Calculated properties

At the DFT (PBEsol) level, LaNbO4 (P-4m2) (remark: doubtful: it includes the strain energy of another functional's geometry) shows an enthalpy of formation of -2.88 eV atom⁻¹. According to MACE-MPA-0 (machine-learned potential), trigonal Ta₂Ge (P-3m1) has an enthalpy of formation of 0.10 eV atom⁻¹. At the DFT (r2SCAN) level, tetragonal Ca₃Hf₃Sn₂C₂ (P-4m2) shows a lattice constant a of 4.695 Å, a unit cell dimension c of 9.374 Å, a crystallographic density D_x of 7.371 g cm⁻³ and an avg. NN distance r_NN of 2.497 Å. According to DFT (PBE), Al3InP4 (Amm2) (+2.25% uniaxial strain along [100]) has an E_strained − E_unstrained of 3.737 meV atom⁻¹ and an applied uniaxial stress (σ > 0 for tension) of 2.410 GPa. According to DFT (PBE), cubic Mo₃Pt (Pm-3m) has a bulk elastic modulus of 264 GPa. According to rVV10, GeY2Sb2Te7 (P3m1) has an average electron effective mass of 0.40 m0. According to DFT (PBE), Ti3GeO8 (Cmmm) (-2.4% biaxial strain in the (010) plane) has an orientationally averaged effective hole mass (harmonic average) of 2.231 m0, an E_strained − E_unstrained of 23.20 meV atom⁻¹ and a mean biaxial stress (tension positive) of -15.42 GPa. At the DFT (PBEsol) level, cubic AuCs (Pm-3m) shows a Voigt–Reuss–Hill shear modulus of 8.21 GPa, a modulus of elasticity (Hill average) of 20.83 GPa, a C11 of 22.29 GPa, a C12 of 11.36 GPa and a C44 of 10.79 GPa. According to DFT (PBE), orthorhombic Pt₃Zn₅ (Pmm2) (biaxial ε_∥ = +1.5%, (001) plane) has an atomic volume of 15.1 A^3/atom. At the SCAN level, tetragonal Hf₃Nb₂S₁₀ (I4/mmm) shows an enthalpy of formation of -1.07 eV atom⁻¹. According to DFT (PBEsol), orthorhombic MoGe₂ (biaxial ε_∥ = -3%, (001) plane) has a density of states N(E) averaged over approximately E_F ± 0.4 eV of 0.148 states/eV per atom, an E_strained − E_unstrained of 34.73 meV atom⁻¹ and a mean biaxial stress (tension positive) of -12.41 GPa. At the PBE+U level, orthorhombic Na₂Ni₂Si₂O₇ (Ama2) shows a lattice constant a of 13.65 Å, a lattice constant b of 9.472 Å and a unit cell dimension c of 5.136 Å. At the DFT (LDA) level, 1T-HfS2 (P-3m1) (+1% biaxial strain in the (0001) plane) shows an E_strained − E_unstrained of 1.970 meV atom⁻¹ and a mean biaxial stress (tension positive) of 1.715 GPa. At the CHGNet 0.3.0 (machine-learned potential) level, cubic CdNi₃O₄ (Pm-3m) shows a bulk elastic modulus of 192 GPa. At the DFT (PBE) level, tetragonal ordered Hf₀.₄Zr₀.₆O₂ (I4/mmm) (biaxial ε_∥ = -1.5%, (001) plane) shows an out-of-plane strain normal to (001) of 0.560 %. According to DFT (PBE), orthorhombic ordered CsSnBr₁.₅I₁.₅ (Pmmm) (biaxial ε_∥ = -0.75%, (001) plane) (remark: doubtful) has an E_strained − E_unstrained of 0.781 meV atom⁻¹. At the GFN1-xTB (tight binding) level, AlInGa4P4As2 (Cm) (-1% biaxial strain in the (100) plane) shows an E_strained − E_unstrained of 2.049 meV atom⁻¹ and a mean biaxial stress (tension positive) of -1.457 GPa. At the DFT (r2SCAN) level, InGaAl2N4 (P-6m2) (at 2 GPa) shows a ΔV/V of -1.123 %. According to AM05, orthorhombic Ni₃Ag₃Sn₂ (Amm2) has a density of states N(E) averaged over approximately E_F ± 0.2 eV of 0.575 states/eV per atom. According to AM05, trigonal ordered Sc₀.₅Ga₀.₅N (P3m1) has a computed electronic band gap of 2.19 eV. At the DFT (PBEsol) level, TaZn2 (Cmmm) shows a lattice constant a of 3.751 Å, a lattice constant b of 12.11 Å, a unit cell dimension c of 3.960 Å, a crystallographic density D_x of 11.51 g cm⁻³ and an avg. NN distance r_NN of 2.724 Å. At the rev-vdW-DF2 level, hexagonal MoReS₂Se₂ (P-6m2) (biaxial ε_∥ = +0.5%, (0001) plane) shows an atomic volume of 18.8 A^3/atom. At the PBE0 level, trigonal Cd₂HgTe₃ (P3m1) shows a computed lowest direct bandgap of 1.393 eV. At the PET-OMat-S (machine-learned potential) level, trigonal ordered Ge₀.₁₂₅Si₀.₈₇₅ (P3m1) shows an atomic volume of 20.8 A^3/atom.